Computed values

- CrVO5 in Cm: DFT (r2SCAN) density 3.35 g/cm³, cohesive energy 5.36 eV/atom
- InZrF7 in P21, no. 4: hybrid DFT (HSE06) calculated band gap 7.44 eV
- cubic double perovskite Pb2ScSbO6: DFT (r2SCAN) formation energy -2.04 eV/atom
- BaPt (010) in Cmcm, no. 63: DFT-PBE work function 2.07 eV
- NbSnSb in Fmmm: r2SCAN+rVV10 formation energy -0.24 eV/atom
- InSnAsO6 in P312, no. 149: r2SCAN+rVV10 net magnetic moment 0.00 μB/atom
- Y2OsHg (110) in Fm-3m, no. 225: r2SCAN+rVV10 work function 3.65 eV
- CsAu2Sn in Cmcm, no. 63: DFT (r2SCAN) density 7.49 g/cm³, energy above competing phases 112 meV/atom, cohesive energy 2.96 eV/atom, states at Fermi level 0.31 per eV per atom
- crystal of WS2 grown under hydrogen at 10^0 bar, anion share 0.75 and a temperature of 1100 °C, with phosphorus doping of 10^20.62 per cm³: VASP (PBEsol) (remark: hydrogen from H2 or its compound with the anion, whichever gives it the lower chemical potential; in holes, at the solubility limit) log10 of the doping limit per cm³ 17.92
- ThIrP in P63/mmc, no. 194: DFT (r2SCAN) density 12.62 g/cm³, energy above competing phases 18 meV/atom, cohesive energy 6.87 eV/atom, states at Fermi level 0.44 per eV per atom
- crystal of MoSe2 grown at anion share 0.7 and a temperature of 800 °C, with niobium doping of 10^20.7 per cm³: VASP (PBEsol with hybrid band edges) log10 of the holes per cm³ 20.70, log10 of the solubility per cm³ 20.47, supersaturation 0.138 eV
- ThRu3C (100) in Pm-3m, no. 221: DFT (r2SCAN) surface energy 2.16 J/m2
- ScHf10N12 in P-31m: DFT (r2SCAN) calculated band gap 0.00 eV
- Tl2TiTeO6 in R3, no. 146: hybrid DFT (HSE06) calculated band gap 2.10 eV
- ScTi2Sb in Cmcm, no. 63: r2SCAN+rVV10 calculated band gap 0.00 eV
- SrMgSi (101) in Pnma, no. 62: RPBE barrier to splitting gaseous NH3 in RPBE 0.22 eV, barrier to splitting adsorbed NH3 in RPBE 0.81 eV, transition-state energy for splitting NH3 in RPBE 0.22 eV, adsorption energy of whole NH3 in RPBE -0.59 eV, energy of NH3's fragments side by side in RPBE -1.13 eV